Simulation summary

Compound	System	Theory	Remark	Gibbs free energy of the first transition state (Si-O bond formation) relative to the separated reactants at 25 °C [kJ mol⁻¹]
Si-Cl acid hydrolysis of Si(SiH3)3-Cl with H3O⁺ (halogen-etched Si cluster model, aqueous)	1 M etchant, 3 more waters treated explicitly, associative channel	DLPNO-CCSD(T)/CBS//B3LYP-D4 plus ωB97M-V/SMD solvation	this method missed its lab check; in ωB97M-V/SMD it lies below a neighboring minimum, so is no barrier from that side; probably too high, as the hydronium must stay beside the bond	66.6